r2SCAN molecular dynamics run on H-passivated Si(100)-2×1 (one H on every dimer atom) after H-to-I exchange at an areal density of 0.8 nm⁻², recoil ejection of I from the surface, I recoil perpendicular to and away from the surface, outermost site, 1 I–Si surface bond, cell area 1.18 nm², 0 K (remark: this method missed its lab check on differences between elements' cohesive energies; from the kinematics of one elastic head-on hit from behind, so not a sputtering threshold) finished: minimum He ion energy needed to transfer the threshold recoil energy = 34.9 eV, minimum Ne ion energy needed to transfer the threshold recoil energy = 8.74 eV, minimum Ar ion energy needed to transfer the threshold recoil energy = 5.68 eV, minimum Kr ion energy needed to transfer the threshold recoil energy = 4.32 eV, minimum Xe ion energy needed to transfer the threshold recoil energy = 4.14 eV, electron beam energy at the knock-on threshold = 200 keV